Computed values

1. YbNaCs2Br6 double perovskite: DFT-r2SCAN formation energy -2.00 eV atom⁻¹